At the DFT-HSE06 level, ZrGaAl₂ (I4/mmm) shows a calculated electronic band gap of 0.0 eV.
According to DFT-HSE06, Cs₂MoF₅ (P4/mmm) ((001)-plane biaxial strain: +1.5%) (remark: not the ground state) has a calculated electronic band gap of 3.4 eV.
According to DFT-PBEsol, CaCuGe (P4/nmm) has a DOS within ~0.2 eV of EF of 0.510 states/eV per atom.
According to SevenNet-0 (machine-learned potential), K₂Ti₂O₅ (potassium dititanate) (C2/m) has a formation energy per atom of -2.7 eV atom⁻¹.
At the DFT-r2SCAN level, BaSrBiTaO₆ (R3) shows a maximum zone-centre phonon frequency ω_max of the modelled cell of 769.1 1/cm and an energy of mixing ΔE_mix (reference states: Ba₂BiTaO₆ and Sr₂BiTaO₆, both in space group R3̄) of 4.795 meV atom⁻¹.
At the DFT-r2SCAN level, CuGaSnTe₄ (I4̄) shows a volume per atom of 32 Å³/atom.
At the B3PW91 level, Zn₂GaAl₃O₈ (R3̄m) ((0001)-plane biaxial strain: +1.2%) shows a calculated electronic band gap of 5.6 eV.
At the r2SCAN+D3(BJ) level, NaK2Cl3 (I4/mmm) shows a volume per atom of 28 Å³/atom.
According to DFT-PBEsol, ZnGa₂SnAs₄ (I4̄2m) has a lowest zone-centre optic mode frequency (negative when imaginary) of 65.46 1/cm.
At the DFT-r2SCAN level, Hf₃SiC (Pm3̄m) shows a DOS within ~0.2 eV of EF of 0.723 states/eV per atom.
According to mBEEF, Cd₂Sn₂ZnSe₅ (R3m) has a calculated electronic band gap of 0.4 eV.
According to BEEF-vdW, CaAl2Te4 (I422) has a formation energy per atom of -0.8 eV atom⁻¹.
According to r2SCAN+D4, BI3 (P63/m) (at 6 GPa) has a calculated electronic band gap of 2.2 eV.
At the SevenNet-l3i5 (machine-learned potential) level, CoAgTe₄ (P2/m) (at 1.5 gigapascals) shows a volume per atom of 25 Å³/atom.
At the DFT-r2SCAN level, Ga₆AlSb₇ (R3m) shows a lowest zone-centre optic mode frequency (negative when imaginary) of 27.56 1/cm, a directionally averaged lattice thermal conductivity κL at 300 K of 31.23 W m-1 K-1, a phonon thermal conductivity perpendicular to the c-axis at 300 K of 33.79 W m-1 K-1, a lattice contribution to the c-axis thermal conductivity at 300 K of 26.14 W m-1 K-1 and an average lattice thermal conductivity of the isotopically pure crystal at 300 K of 31.91 W m-1 K-1.
At the rev-vdW-DF2 level, VRuCoSi₃ (R3m) (at 12 gigapascals) shows a DOS within ~0.2 eV of EF of 0.684 states/eV per atom.
At the DFT-r2SCAN level, CuIn₂AsSe₂ (I4̄m2) (lattice parameters set to CuIn₂AsTe₂ values) shows an average nearest-neighbor distance of 2.655 Å and a mean distance between the selenium site and the 4 closest atoms of 2.663 Å.
According to DFT-PBEsol, Sr₂H₃Br (P3̄m1) has an effective mass of electrons of 0.49 m_0.
Measurements on unstrained Ta2O5 (phase not stated) find a band gap of 4.0 eV (approximate). According to DFT-PBEsol, B-tantalum pentoxide (C2/c) ((001)-plane biaxial strain: -1.5%, cell clamped out of plane) has a calculated electronic band gap of 3.2 eV.
According to DFT (LDA), Ti₂ZnPb (P4/mmm) has a volume per atom of 17 Å³/atom.
According to DFT-r2SCAN, RbSi (P-62m) has a calculated electronic band gap of 1.4 eV.
At the DFT-HSE06 level, Cs₂CaH₂F₂ (I4/mmm) (at 1 gigapascals) shows a calculated lowest direct bandgap of 4.569 eV.
At the DFT-PBEsol level, CuSc₂O (R3m) ((0001)-plane biaxial strain: -1.5%) (remark: without LO-TO splitting) shows a maximum zone-center phonon frequency (no LO-TO splitting) of 398 1/cm.
At the DSH+SOC level, KAuCdS2 (P2/c) shows a calculated lowest direct bandgap of 4.127 eV.
According to PBEsol+D3(BJ), Cu₂PbTe₃ (Imm2) has a DOS within ~0.2 eV of EF of 0.576 states/eV per atom.
According to DFT-HSE06, Al5Sb3As2 (Cm) (+2.25% biaxial strain in the (001) plane) has a calculated electronic band gap of 1.6 eV.
At the DFT-HSE06 level, TiHg (Pmma) (lattice parameters set to TiAu values) (remark: without LO-TO splitting) shows a maximum zone-center phonon frequency (no LO-TO splitting) of 271 1/cm.
According to BEEF-vdW, HfTi₂AlB (P4/mmm) has a volume per atom of 17 Å³/atom.
At the r2SCAN+rVV10 level, Be2Zn3S2Se3 (R3m) shows an effective mass of electrons of 0.20 m_0.
According to TASK, K2Mg2PSb (P4mm) (remark: doubtful) has a hole effective mass mh* harmonically averaged over directions of 0.707 m_0.
At the DFT-HSE06 level, Al2S2Se (Imm2) shows a calculated lowest direct bandgap of 2.183 eV and a hole effective mass mh* harmonically averaged over directions of 0.800 m_0.
According to SCAN, La₃SnP₄ (Pm3̄m) (remark: doubtful) has a DOS within ~0.4 eV of EF of 0.266 states/eV per atom.